crystal & symmetry & system & method & remark & substitution energy [eV] \\
\hline
Y$_{5}$InGa$_{2}$ & Fmmm & In-site Hg, 1/4 substitution & PET-OMAD-S (machine-learned potential) & - & 0.1 \\
AgSn$_{2}$ & I4/mmm & Sn-site Ga, 1/18 substitution & AM05 & doubtful: it includes the strain energy of another functional's geometry & 0.2 \\
La6SbBi5 & C2/m & Sn substituting for Bi (site 1 of 3), 1 in 15 & r2SCAN & - & 1.3 \\
MgCo$_{2}$P$_{2}$ & I4/mmm & Mg-site Sr, 1/5 substitution & HSE06 & doubtful: it includes the strain energy of another functional's geometry & -2.3 \\